Computed values

clean m-HfO2(-111), O atom (bonded to H and C, and to Hf of the surface; donating an H bond to O) of intact adsorbed EtOH, adsorption density 0.76 nm⁻²; r2SCAN ΔSCF on r2SCAN+rVV10 geometries (remark: its lab check passed, but had no case like this); O 1s core-level binding energy (CLBE, from the surface's pre-adsorption vacuum level, aligned to one measured peak): 537.75 eV; O 1s core-level shift with respect to the substrate line: 2.27 eV; initial-state contribution to the O 1s core-level shift relative to the substrate peak: 1.09 eV; final-state component of the O 1s CLS (referenced to the substrate line): 1.18 eV
P substituting for one W atom at a depth of 1.5 Å in W(100); RPBE on rescaled rev-vdW-DF2 geometries (remark: the same calculation in rev-vdW-DF2 missed its lab check on pure metals); formation energy of substitutional P at the W site relative to PH3(g) − 3/2 H2(g) and W(s): 0.69 eV; energy of the impurity at this site relative to the same kind of site 4.6 Å deep (negative means more stable here): -1.29 eV
OH⁻-mediated Ga–P bond scission in the GaP model cluster Ga(OH)2(H2O)-PH2 in water, no further explicit waters, etchant at 1 mol/L, hydrolysis; r2SCAN-D4/SMD//B3LYP-D4 (remark: this method missed its lab check; the metal has fewer neighbors than in many solids, so may react far more easily than its film; the metal may hold too few waters; with so few waters the separated reactants lie too high, so the etchant seems too reactive; ωB97M-V's barriers on metals are below measured ones); Gibbs energy of activation at 25 °C taken as the largest increase from the reactants or any preceding minimum: 94.1 kJ mol⁻¹; log10(k_Eyring/s⁻¹) per bond at 25 °C with 1 mol/L etchant: -3.7
silicon substituting for zinc together with added hydrogen near the amorphous HfO2/amorphous InGaZn4O7 interface, within non-crystalline InGaZn4O7, 2.3 Å from interface no. 1; r2SCAN (remark: one site in one model; this method missed its lab check); relaxed O-H bond length, charge +3: 0.981 Å; harmonic ν(O-H) at charge state +3: 3418 cm-1; anharmonic oxygen-hydrogen stretching wavenumber, charge +3: 3161 cm-1; harmonic ν(O-D) at q = +3: 2489 cm-1; anharmonically corrected O-D stretch wavenumber for charge state +3: 2352 cm-1